clean Ru(0001), butanethiol adsorbed, 1.01 nm² cell
functional: RPBE//r2SCAN+rVV10
remark: not checked against measurements
E_ads of the molecule (negative = bound): -0.41 eV

amorphous InGaZnO_x (In/Ga/Zn molar ratio 1/1/4), O atom (neighbours Ga at 1.91 Å (which has 4 O), Ga at 1.91 Å (4 O), Zn at 2.08 Å (4 O), In at 2.31 Å (5 O)), defect-free, quenched sample 2
functional: r2SCAN ΔSCF
remark: not checked against measurements; a learned potential made the glass
O 1s core-level shift (CLS) from the mean O binding energy in the pristine film: 0.82 eV

unmodified ZrO2(-111) in the monoclinic phase, ordered monolayer of the amine C4H11N (R-NH2 → RNH2*, R = butyl), 2.25 molecules per nm², 1 per cell
functional: optB88-vdW on rev-vdW-DF2 geometries
remark: this kind of calculation missed its lab check; such changes were mostly too negative
work function change upon coating (vacuum level shift, no band bending): -1.35 eV

amorphous InGaZnO_x (In/Ga/Zn molar ratio 2/1/3), O atom (bonded to 3 In and 2 Zn; 2.63 Å from the defect) at interstitial H (charge -1; as H on metal; nearest metals Zn at 1.6 Å, Zn at 1.7 Å, In at 2.9 Å, In at 3.1 Å and Zn at 3.3 Å)
functional: LAK on r2SCAN geometries
remark: such values missed their lab check; a learned potential made the glass; usually not the lowest form at this charge
¹⁷O C_Q: -0.87 MHz